Computed values

Calculations on (100) cleavage through a layer of substitutional Cl on N sites in cubic TiN [No. 225] (Cl coverage 2.79 nm⁻², i.e. 1 per 4 surface primitive cells, neutral supercell, 2.12 Å interplanar spacing at the cut, both fracture faces terminated by Ti and N) with RPBE on rescaled r²SCAN geometries (remark: not checked against measurements) yield a rigid ΔW_sep per Cl atom (doped minus pure crystal) of -1.37 eV, a rigid-block cohesive strength estimated at the separation of maximum traction in r2SCAN of 21.2 GPa and an estimated change in peak cohesive stress (σ_max − σ_max,pure)/σ_max,pure at the r2SCAN peak-traction opening of -21.2 %.